First-principles data

r2SCAN hyperfine tensors in a cluster-correlation expansion run on diamond NV⁻ colour centre with strain components of (−2, 0, 0)% at a ¹³C concentration of 3.5% finished: T_2* = 0.338 µs, Hahn-echo coherence time T_2 = 0.281 ms